Simulation summary

According to TASK, V_N defect in the interface region of Al2O3 on Al0.25Ga0.75N(0001) (6.1 Å into the Al0.25Ga0.75N from interface 2, the N face, (000-1), of Al0.25Ga0.75N against Al2O3, at a site bonded to 1 Al + 3 Ga) (remark: one site in one model; a metastable level in HSE06; the same calculation in HSE06 missed its lab check) has a +3/+2 CTL relative to the Al0.25Ga0.75N VBM of 0.28 eV. At the HSE level, a Ga vacancy near the interface of SiO2 on the polar faces of Al0.25Ga0.75N (5.8 Å into the Al0.25Ga0.75N from interface 1, the metal face, (0001), of Al0.25Ga0.75N against SiO2, at a site bonded to 4 N) (remark: one site in one model; a broken-symmetry spin state; this method missed its lab check) shows a 0/-1 CTL relative to the Al0.25Ga0.75N VBM of 1.06 eV, a CTL (0/-1) depth below the Al0.25Ga0.75N CBM of 2.65 eV, an Et − Ev (0/-1), a-SiO2 of 1.96 eV and a separation between the amorphous SiO2 conduction-band edge and the 0/-1 trap level, EC − Et of 5.51 eV. At the TASK level, a Ga dangling bond (backed by three N) after F addition, near the interface of Si3N4 on the polar faces of Al0.25Ga0.75N (0.6 Å into the Al0.25Ga0.75N from interface 1, the metal face, (0001), of Al0.25Ga0.75N against Si3N4) (remark: one site in one model; one charge is only metastable; the glass itself may hold the carrier; a lower structure may be missing; the passivant also bonds to other atoms; involves a charge at which the stack's own anions bond to each other; the carrier is trapped on other atoms nearby; the same calculation in HSE06 missed its lab check) shows a +2/+1 CTL relative to the Al0.25Ga0.75N VBM of -0.13 eV.